Calculated properties

[rMS-RPBEl] ordered BaInAs0.5P0.5 in No. 31 (remark: doubtful: it includes the strain energy of another functional's geometry): energy of mixing from BaInP and BaInAs in the Pnma structure = 2.058 meV/atom